amorphous InGaZnO4 with 6.9 OH per nm², O atom (in C4H13HfN2O; bonded to H and Hf; accepting an H bond from O) of the adsorbed product of the step O-Hf(NMe2)3* + H2O → O-Hf(NMe2)2(OH)* + HNMe2 (earlier: Hf(NMe2)4 binds at O-H and loses NMe2 as HNMe2), coverage 0.86 per nm² / HSE06 ΔSCF on r2SCAN+rVV10 geometries (remark: its lab check passed, but had no case like this; one small patch, and a learned potential made the glass; the surface is metastable, as it has a lower form; the product may have lower forms) / O 1s BE (vs. E_vac of the adsorbate-free surface, one-point calibration to experiment) 536.14 eV / EB(O 1s) − EB(substrate O 1s) 1.60 eV